Computed values

optB88-vdW//rev-vdW-DF2 predicts that SiCl2CH3 on Si-terminated tetragonal WSi2(112) (remark: the same calculation in rev-vdW-DF2 missed its lab check; some starts fell apart, so it may be short-lived) has a formation energy (against CH4(g), SiH4(g), HCl(g) and H2(g)) of -2.74 eV.
BEEF-vdW on rev-vdW-DF2 geometries gives an ordered monolayer of the thiol C6H5F9S (R-SH → RS* + H*, R = 1H,1H,2H,2H-perfluorohexyl, H* on a surface anion) on pristine m-HfO2(-111) (3.44 × 10¹⁴ molecules/cm², 3 per cell) (remark: this kind of calculation missed its lab check; such changes were mostly too negative; protons moved, so the layer isn't quite the equation's product) a change in work function on coating (the step in the vacuum level, with no band bending) of 0.24 eV.
r2SCAN predicts that the coincidence interface of Mo(110) with β-Si3N4(0001) (15:2 surface unit cells, twist angle 19.5°, in-plane strain in Si3N4 of 3.6% and 1.5%) (remark: this method missed its lab check; an idealized interface; the partner is strained, as a thick film wouldn't be; a lower structure may exist) has a work of adhesion of 3.16 J/m² and a work of separation (each face keeping its interfacial atoms) of 3.30 J/m².
binary-encounter-Bethe (BEB) theory on Hartree-Fock orbitals with an ωB97M-V threshold predicts that gaseous BH2(tBu) (name: (tert-butyl)borane) (remark: not checked against measurements) has a total electron-impact ionization cross section at 100 eV of 12.9 Å², a total electron-impact ionization cross section at 200 eV of 10.1 Å², a total electron-impact ionization cross section at 500 eV of 5.89 Å² and a total electron-impact ionization cross section at 1000 eV of 3.55 Å².